First-principles data

[r2SCAN50] monoclinic Cd2 Hg2 Mg5 Se10 Zn1 (space group #6) (remark: doubtful: it includes the strain energy of another functional's geometry): energy of mixing from CdHgZn3Se5 and CdHgMg3Se5 in the R3m structure = 2.475 meV/atom